DFT results

tetragonal SrTi2GeO6 [P4/mmm, no. 123] by PBEsol (remark: without LO-TO splitting) -> highest phonon wavenumber at q = 0 (without LO–TO splitting) 775 cm⁻¹
trigonal B3N2P [P3m1, no. 156] by PET-OMat-S (machine-learned potential) -> bulk modulus K 246 GPa
tetragonal W2SeO9 [P4/mmm, no. 123], 1.5 GPa by PBE (remark: doubtful) -> DOS near EF (about ±0.4 eV) 0.305 states/eV per atom
monoclinic HfMoCN [Pm, no. 6] by PBEsol -> E_form -0.69 eV per atom
monoclinic GeSn2N4 [Pm, no. 6] by HSE06+D3(BJ) -> calculated bandgap 1.75 eV
monoclinic Cu3GeO4 [Cm, no. 8] by rVV10 -> cell volume per atom 11.6 A^3/atom
Li2SiO3 [Cmc21], -2.4% biaxial strain in the (100) plane, other dimensions held by PBE -> calculated bandgap 5.76 eV
orthorhombic ordered Sn0.5Si0.5O2 [Pnc2, no. 30] by rigid-ion Morse (force field) (remark: doubtful: it relaxed to a cell whose proportions differ from the given one's by over 8%; without LO-TO splitting) -> highest phonon wavenumber at q = 0 (without LO–TO splitting) 957 cm⁻¹
trigonal AgInSn [P3m1, no. 156], same cell size and shape as CuInSn by PBE -> average nearest-neighbour interatomic distance 2.820 angstrom, mean bond length between the Ag site and its 6 nearest neighbours 2.822 angstrom
Mg3FeB8 [Cmmm] by PBE -> DOS near EF (about ±0.4 eV) 0.311 states/eV per atom, spin polarisation in the vicinity of the Fermi level -4.09 %, maximum spin magnetic moment on a single atom 1.516 μB
cubic KPbCl3 by PBE -> D_calc 3.178 g/cc, average nearest-neighbour interatomic distance 3.081 angstrom, lattice constant a 5.690 angstrom, mean bond length between the Pb site and its 6 nearest neighbours 2.845 angstrom
tetragonal RuCoAl2 [P4/mmm, no. 123], ordering with P4/mmm symmetry, 67% of pairs unlike by MACE-MPA-0 (machine-learned potential) -> energy relative to the P4/mmm ordering with 33% unlike pairs -18.33 meV atom⁻¹
monoclinic ordered Bi2Te1.5S0.5Se [Pm, no. 6], -2% strain applied along the [001] axis by PBE+D3(BJ) -> calculated min. direct gap 0.559 eV
tetragonal Zr4CP4 [I4/mmm, no. 139], (001) in-plane biaxial strain of +1.5%, no out-of-plane cell relaxation by PBEsol (remark: without LO-TO splitting) -> highest phonon wavenumber at q = 0 (without LO–TO splitting) 390 cm⁻¹
AlBNAs [R3m], -2.25% biaxial strain in the (0001) plane by CHGNet 0.3.0 (machine-learned potential) -> lowest optical-branch frequency at the BZ center (negative for an imaginary mode) 109.7 cm⁻¹
rhombohedral bismuthyl fluoride (BiOF) [R-3m, no. 166], -2.4% biaxial strain parallel to (0001) by PBEsol -> lowest optical-branch frequency at the BZ center (negative for an imaginary mode) 69.33 cm⁻¹, direction-averaged optical dielectric constant 4.759, directionally averaged long-wavelength refractive index 2.182, signed birefringence (nε − nω) -0.172 [experiment: unstrained BiOF (zavaritskite, P4/nmm): refractive index = 2.213 (at 589 nm)]
orthorhombic ordered Hf0.25Zr0.25Ti0.5O2 [C222, no. 21], +4.5% biaxial strain parallel to (001) by PBE -> cell volume per atom 13.5 A^3/atom
rhombohedral ordered YAl0.5Ga0.5N2 [R3m, no. 160], same cell size and shape as Y2ScGaN4 by PBEsol -> average nearest-neighbour interatomic distance 2.274 angstrom, mean bond length between the Al site and its 6 nearest neighbours 2.211 angstrom
stannite Cu2CdSnSe4 [I-42m], +0.5% biaxial strain in the (001) plane by LDA -> strain energy 0.247 meV atom⁻¹, half-trace of the in-plane stress tensor (compression negative) 0.338 GPa
L11 NiCu [R-3m, no. 166] by LDA -> mean Fermi speed 3.508 10⁵ m/s, maximum spin magnetic moment on a single atom 0.000 μB
trigonal CoNiIn [P3m1, no. 156], +3% biaxial strain parallel to (0001) by SevenNet-l3i5 (machine-learned potential) -> cell volume per atom 14.6 A^3/atom
tetragonal germanium(IV) oxide, +0.8% strain applied along the [100] axis by PBEsol -> lowest optical-branch frequency at the BZ center (negative for an imaginary mode) 144.1 cm⁻¹
monoclinic Ta2NbCN2 [Cm, no. 8], ordering with Cm symmetry, 56% of pairs unlike by PBE -> D_calc 11.61 g/cc, average nearest-neighbour interatomic distance 2.098 angstrom, lattice constant a 10.52 angstrom, length of lattice vector b 5.875 angstrom, unit-cell edge length c 5.263 angstrom, conventional-cell β 119.5 °
rhombohedral lutetium orthoaluminate (LuAlO3) [R-3c, no. 167] by PBEsol -> calculated min. direct gap 5.057 eV